Simulation summary

At the PBEsol ΔSCF on r²SCAN geometries level, substitutional F on the O site adjacent to substitutional C on the Si site in low quartz (SiO2) (charge -1, atom: C with 3 O at 1.41 to 1.46 Å and 1 Si at 2.15 Å, part of the defect) (remark: such values missed their lab check) shows a core-level C 1s binding-energy shift (relative to C on Si's site at charge 0) of -3.76 eV.